First-principles data

Q: What does BEEF-vdW give for Ge4S7O in Cm, #8?
A: The directionally averaged hole effective mass (harmonic mean) is 0.575 m0.